Simulation summary

optB86b-vdW run on Hf2VPt in P4/mmm, (110) surface, 6.9 Å film finished: DOS within ~0.2 eV of EF = 1.180 states/eV per atom, spin polarisation near the Fermi level = -14.21 %, maximum site-projected spin moment = 1.987 μ_B
r2SCAN meta-GGA run on In2GaPSb2 in I-4m2, (100) surface, 10.9 Å film finished: mean nearest-neighbor separation = 2.612 angstrom, film thickness measured between the outermost atomic centers = 9.570 angstrom, minimum distance between any two atoms = 2.519 angstrom